First-principles data

| Compound | Space group | Case | Functional | Calculated direct band gap [eV] | measured |
|---|---|---|---|---|---|
| M'-LuTaO4 | #13 | - | HSE06@PBE | 6.363 | - |
| Li2TaNbO6 | #148 | [1-100] axis strained uniaxially by +1.5% | HSE06@PBE | 4.795 | - |
| PbSnHfTiO6 | #216 | at a pressure of 9 GPa | GGA-PBE | 2.100 | - |
| B3P2As | I-4m2 | +1% uniaxial strain along [100] | GW (G0W0@PBE) | 1.745 | - |
| Li4AsH | #88 | - | GGA-PBE | 1.413 | - |
| ZrSiC2 | P3m1 | - | GGA-PBE | 0.807 | - |
| cubic NaTaO3 | #221 | - | GGA-PBE | 3.114 | NaTaO3 (perovskite, Pnma): band gap 4.0 eV (approximate) |
| Hf3Zr2O10 | I4/mmm | +3% biaxial strain in the (001) plane | r²SCAN | 3.557 | - |